DFT results

crystal; space group; system; theory; remark; energy relative to the ordered Pmmm structure [meV atom⁻¹]
Cs4AuH3; Fmmm; ordered Fmmm structure; TPSSh; doubtful: it includes the strain energy of another functional's geometry; 1.899